Formula & System & Functional & Remark & Mean ICOHP of the intact back bonds to Ag before the modification (lifted surface Ag bonded to 3 F of the added atoms) [eV] & Mean ICOHP of the intact back bonds to Ag after the modification (lifted surface Ag bonded to 3 F of the added atoms) [eV] \\
\hline
F-covered Ag(111) at a coverage of 27.8 F atoms/nm², starting from the clean surface & A = 0.86 nm² per surface cell & r²SCAN+rVV10 & a rebuilt layer, which a real surface needn't reach; from a provisional projection & -0.59 & -0.54 \\